Computed values

B2GP-PLYP-D3(BJ)//ωB97X-D3(BJ) predicts that the gas-phase dissociative electron attachment e⁻ + AlCl2(NiPr2) → AlCl2⁻ + NiPr2 (remark: not checked against measurements) has a thermochemical threshold energy at 0 K of 1.72 eV.
ωB97M-V//ωB97X-D3(BJ) predicts that the gas-phase ion-pair formation e⁻ + (SiMe2OMe)2O → (CH3)2SiOSi(CH3)2OCH3⁺ (rearranged) + OCH3⁻ + e⁻ (parent molecule: 1,3-dimethoxytetramethyldisiloxane) (remark: not checked against measurements) has a thermochemical threshold energy at 0 K of 8.44 eV.
PBE0-D3(BJ)//ωB97X-D3(BJ) predicts that electron-impact ion-pair formation from gas-phase C₂F₅CN giving CF₂CF₂CN⁺ and F⁻ (parent molecule: pentafluoropropionitrile) (remark: not checked against measurements) has a thermochemical threshold energy at 0 K of 11.38 eV.
PBE0-D3(BJ)//ωB97X-D3(BJ) gives the gas-phase dissociative ionization e⁻ + nBuOH → CH2CH2OH + C2H5⁺ + 2 e⁻ (parent molecule: 1-butanol) a thermochemical threshold energy at 0 K of 11.75 eV.
B2GP-PLYP-D3(BJ)//ωB97X-D3(BJ) predicts that the dissociative attachment process e + CCl₂I₂ → Cl + CClI₂⁻ in the gas phase (remark: not checked against measurements) has a thermochemical threshold energy at 0 K of 0.53 eV.
r2SCAN-D4//ωB97X-D3(BJ) predicts that gas-phase negative ion formation via e⁻ + NbFCl₄ → NbCl₄ + F⁻ (remark: not checked against measurements) has a thermochemical threshold energy at 0 K of 1.47 eV.
PBE0-D3(BJ)//ωB97X-D3(BJ) gives the gas-phase ion-pair formation e⁻ + Hacac → acac⁺ (rearranged) + H⁻ + e⁻ (parent molecule: acetylacetone (enol), acac: the neutral radical of the acetylacetonato ligand) (remark: not checked against measurements) a thermochemical threshold energy at 0 K of 11.78 eV.
B2GP-PLYP-D3(BJ)//ωB97X-D3(BJ) predicts that the gas-phase dissociative ionization e⁻ + BHCl2 → BCl2 + H⁺ + 2 e⁻ (remark: not checked against measurements) has a thermochemical threshold energy at 0 K of 17.96 eV.
B2GP-PLYP-D3(BJ)//ωB97X-D3(BJ) gives e + GeCl₂(OH)₂ → Cl + GeCl(OH)₂+ + 2e (dissociative ionization, gas phase) (remark: not checked against measurements) a thermochemical threshold energy at 0 K of 11.90 eV.
ωB97M-V//ωB97X-D3(BJ) predicts that the gas-phase dissociative electron attachment e⁻ + C3H6 → allyl + H⁻ (parent molecule: propene, allyl: allyl radical) (remark: not checked against measurements) has a thermochemical threshold energy at 0 K of 2.94 eV.
r2SCAN-D4//ωB97X-D3(BJ) predicts that the gas-phase dissociative ionization e⁻ + c-C4H7F → C4H6F⁺ (SMILES F[C]1CCC1) + H + 2 e⁻ (parent molecule: fluorocyclobutane) has a thermochemical threshold energy at 0 K of 11.06 eV.
PBE0-D3(BJ)//ωB97X-D3(BJ) gives electron-impact ion-pair formation from gas-phase SiHCl₂Br giving SiHClBr⁺ and Cl⁻ (remark: not checked against measurements) a thermochemical threshold energy at 0 K of 8.84 eV.
PBE0-D3(BJ)//ωB97X-D3(BJ) gives the gas-phase dissociative ionization e⁻ + disilazane → NSi2H6 + H⁺ + 2 e⁻ (remark: not checked against measurements) a thermochemical threshold energy at 0 K of 18.15 eV.
PBE0-D3(BJ)//ωB97X-D3(BJ) predicts that the gas-phase dissociative electron attachment e⁻ + ZnMe(hmds) → ZnMe⁻ + hmds (hmds: bis(trimethylsilyl)amido) (remark: not checked against measurements) has a thermochemical threshold energy at 0 K of 3.17 eV.
B2GP-PLYP-D3(BJ)//ωB97X-D3(BJ) predicts that the gas-phase dissociative ionization e⁻ + Ti(NMe2)(OH)3 → Ti(NMe2)(OH)2 + OH⁺ + 2 e⁻ (remark: not checked against measurements) has a thermochemical threshold energy at 0 K of 17.59 eV.
r2SCAN-D4//ωB97X-D3(BJ) gives the gas-phase dissociative electron attachment e⁻ + W(CF3)Cl5 → W(CF3)Cl4⁻ + Cl (remark: not checked against measurements) a thermochemical threshold energy at 0 K of -0.99 eV.
CCSD(T)//ωB97X-D3(BJ) gives the gas-phase DEA pathway of RhF₂(NH₂) with RhF₂⁻ as the ionic fragment and NH₂ as the neutral fragment (remark: not checked against measurements; a ground state's spin is unsure) a thermochemical threshold energy at 0 K of -0.77 eV.
B2GP-PLYP-D3(BJ)//ωB97X-D3(BJ) gives the gas-phase ion-pair formation e⁻ + Nb(NtBu)H3 → NbH3⁻ + NtBu⁺ (rearranged) + e⁻ (remark: not checked against measurements; the double hybrid and the other functionals disagree) a thermochemical threshold energy at 0 K of 11.13 eV.
ωB97M-V//ωB97X-D3(BJ) gives the Zn(OH) + Cl⁺ + 2e⁻ channel in the electron ionization of gas-phase ZnCl(OH) (remark: not checked against measurements) a thermochemical threshold energy at 0 K of 17.49 eV.
PBE0-D3(BJ)//ωB97X-D3(BJ) predicts that the gas-phase dissociative ionization e⁻ + NbO(OMe)3 → Nb(OMe)3 + O⁺ + 2 e⁻ (remark: not checked against measurements) has a thermochemical threshold energy at 0 K of 21.47 eV.
CCSD(T)//ωB97X-D3(BJ) gives the dissociative (e,2e) ionization of gas-phase CF₃SO₃H to OH⁺ and neutral CF₃SO₂ (parent molecule: trifluoromethanesulfonic acid) (remark: not checked against measurements) a thermochemical threshold energy at 0 K of 16.71 eV.
ωB97M-V//ωB97X-D3(BJ) gives the dissociative attachment process e + RuH(PF₃)₄ → H + Ru(PF₃)₄⁻ in the gas phase (remark: not checked against measurements) a thermochemical threshold energy at 0 K of -0.11 eV.
ωB97M-V//ωB97X-D3(BJ) predicts that gas-phase negative ion formation via e⁻ + XeF₄ → XeF₃ + F⁻ (remark: not checked against measurements; unsure, as CCSD(T) disagrees) has a thermochemical threshold energy at 0 K of -1.19 eV.
B2GP-PLYP-D3(BJ)//ωB97X-D3(BJ) gives the gas-phase ion-pair formation e⁻ + GeH(NMe2)2 → Ge(NMe2)2⁺ + H⁻ + e⁻ (remark: not checked against measurements) a thermochemical threshold energy at 0 K of 8.06 eV.
PBE0-D3(BJ)//ωB97X-D3(BJ) predicts that the gas-phase dissociative electron attachment e⁻ + Si(vinyl)Cl2 → SiCl2⁻ + C2H3 (remark: not checked against measurements) has a thermochemical threshold energy at 0 K of 1.20 eV.
r2SCAN-D4//ωB97X-D3(BJ) gives the gas-phase DEA pathway of AlCl(OH)₂ with AlCl(OH)⁻ as the ionic fragment and OH as the neutral fragment (remark: not checked against measurements) a thermochemical threshold energy at 0 K of 3.53 eV.
PBE0-D3(BJ)//ωB97X-D3(BJ) predicts that the gas-phase DEA pathway of PH(NH₂) with PH⁻ as the ionic fragment and NH₂ as the neutral fragment (remark: not checked against measurements; a structure keeps a stray imaginary mode) has a thermochemical threshold energy at 0 K of 2.33 eV.
CCSD(T)//ωB97X-D3(BJ) gives the gas-phase dissociative ionization e⁻ + BCl(OiPr) → B(OiPr) + Cl⁺ + 2 e⁻ (remark: not checked against measurements) a thermochemical threshold energy at 0 K of 15.95 eV.
r2SCAN-D4//ωB97X-D3(BJ) gives the gas-phase dissociative electron attachment e⁻ + ZnCl(iPr-amd) → Zn(iPr-amd)⁻ + Cl (iPr-amd: N,N'-diisopropylacetamidinato) (remark: not checked against measurements) a thermochemical threshold energy at 0 K of 3.73 eV.
r2SCAN-D4//ωB97X-D3(BJ) gives the gas-phase ion-pair formation e⁻ + AlMe2(OtBu) → AlMe(OtBu)⁺ + CH3⁻ + e⁻ (remark: not checked against measurements) a thermochemical threshold energy at 0 K of 9.68 eV.
B2GP-PLYP-D3(BJ)//ωB97X-D3(BJ) predicts that e + AlFBr₂ → F + AlBr₂+ + 2e (dissociative ionization, gas phase) (remark: not checked against measurements) has a thermochemical threshold energy at 0 K of 14.00 eV.
r2SCAN-D4//ωB97X-D3(BJ) gives the gas-phase ion-pair formation e⁻ + AlMe(NEt2) → AlMe⁺ + NEt2⁻ + e⁻ (remark: not checked against measurements) a thermochemical threshold energy at 0 K of 9.39 eV.